First-principles data

Crystal  Symmetry  Case  Method  Remark  Result
Pb7SnS6Se2  C2/m  -  HSE  -  shortest Se–neighbor distance in the first coordination shell 3.040 Å; maximum distance from Se to its first-shell neighbors 3.077 Å
Ba3SrNi4O8  Imm2, no. 44  -0.5% strain applied along the [001] axis  rigid-ion Morse (force field)  doubtful: it relaxed to a cell whose proportions differ from the given one's by over 8%  atomic volume 16.7 Å³ per atom
Hf2TaSe4Te2  C2/m, no. 12  strained +0.75% in shear between [010] and [001]  HSE06+D3(BJ)  -  density of electronic states g(E) within roughly 0.2 eV on either side of the Fermi level 0.223 states/eV per atom
Mn4Co2GaSi  P-4m2, no. 115  +1.2% (001) biaxial strain  MS-PBEl  doubtful  density of electronic states g(E) within roughly 0.2 eV on either side of the Fermi level 0.336 states/eV per atom; spin polarization around the Fermi energy 99.98 %; largest single-site spin moment (m_max) 2.933 Bohr magnetons